Formula; System; Theory; Result
the reaction Ta(N(CH3)2)(NH)* → Ta(HN(CH3)2)N* on N-terminated ε-TaN(10-11); -; rev-vdW-DF2; "N-H distance in the transition state (breaking bond) 1.30 Å; N-H distance in the transition state (forming bond) 1.37 Å; magnitude of the transition state's imaginary frequency (rigid slab) 1419 cm-1; net Bader charge on the adsorbate in the transition state 0.03 e; zero-point correction to the forward barrier -0.11 eV"
decomposition of chemisorbed or physisorbed CH₂NH to surface-bound CH₂N and H on N/Ti-terminated TiN(100); -; rev-vdW-DF2; "N-H distance in the transition state (breaking bond) 1.45 Å; magnitude of the transition state's imaginary frequency (rigid slab) 965 cm-1; net Bader charge on the adsorbate in the transition state -0.18 e; zero-point correction to the forward barrier -0.19 eV"
reaction of adsorbed N,N'-dimethylacetamidinate with adsorbed N₂H₄ to give adsorbed N,N'-dimethylacetamidine and adsorbed NH₂NH on Ru(0001); HMe-amd: N,N'-dimethylacetamidine, Me-amd: N,N'-dimethylacetamidinate; rev-vdW-DF2; "N-H distance in the transition state (breaking bond) 1.25 Å; N-H distance in the transition state (forming bond) 1.33 Å; magnitude of the transition state's imaginary frequency (rigid slab) 1023 cm-1; net Bader charge on the adsorbate in the transition state -0.55 e; zero-point correction to the forward barrier -0.14 eV"
the reaction Mo(NH)(PF3)3* → MoN(PF3)3* + H* on Mo/N-terminated β-Mo2N(001); -; rev-vdW-DF2; "N-H distance in the transition state (breaking bond) 1.44 Å; magnitude of the transition state's imaginary frequency (rigid slab) 1354 cm-1; net Bader charge on the adsorbate in the transition state -1.43 e; zero-point correction to the forward barrier -0.23 eV"